First-principles data

cyclo-C(CH₂CH₃)(O)CHCCHCH adsorbed on Rh(211) by optB88-vdW//rev-vdW-DF2 (remark: the same calculation in rev-vdW-DF2 missed its lab check) → formation energy (against CH4(g), H2O(g) and H2(g)) 6.28 eV